First-principles data

## hydroxylated α-Al2O3(0001), with 15.3 bridging OH per nm², then modified (added HF: 0.7 per nm²), recoil ejection of F from the surface, F sitting 3.22 Å below the top atom, 2-fold coordinated to substrate Al, one run after a 9.583 eV kick straight out along the normal, lateral cell area 1.37 nm², 0 K
r²SCAN molecular dynamics results
F kinetic energy perpendicular to the surface at 5.55 fs: 8.68 eV
F kinetic energy perpendicular to the surface at 11.52 fs: 7.26 eV
F kinetic energy perpendicular to the surface at 16.9 fs: 6.31 eV
F kinetic energy perpendicular to the surface at 23.86 fs: 5.41 eV
F kinetic energy perpendicular to the surface at 30.07 fs: 4.81 eV
F kinetic energy perpendicular to the surface at 37.98 fs: 4.28 eV